First-principles data

B3LYP-D4/C-PCM predicts that the second transition state in the aqueous cleavage of the Ti-O bond of Ti(OH)F2-OTi(OH)3 (a cluster model of TiO2) by HF2⁻ (3 further explicit waters, etchant at 1 mol/L, a path on which the metal first binds the new group; at this point: Ti-F forms) has a Ti-O distance (bond to the leaving group) of 1.853 Å, a magnitude of the imaginary frequency of 87 cm-1, a Ti-F distance (forming bond) of 3.129 Å and an angle between the forming bond and the bond to the leaving group of 72 degrees.
ωB97X-D3(BJ) gives the gas-phase protolysis Ti(OH)2Br2 + H2O → Ti(OH)3Br + HBr a Ti-O distance (new bond in the first product) of 1.78 Å, a Ti-O Mayer bond order (new bond in the first product) of 1.12, a Hirshfeld charge on the Ti in the first product of 0.61 e, a H-Br distance (new bond in the second product) of 1.42 Å and a H-Br Mayer bond order (new bond in the second product) of 0.99.